Formula  System  Theory  Remark  Thermodynamically stable charge state for a Fermi energy at the VBM of single-layer WS2 [e]  q_stable (E_F = E_CBM of monolayer WS2) [e]
S vacancy near the interface of amorphous HfO2 on single-layer WS2  1.5 Å inside the 1L-WS2 from interface 1, site with 3 bonds to W  r2SCAN+rVV10  one site in one model; shallow levels aren't counted  0.00  -1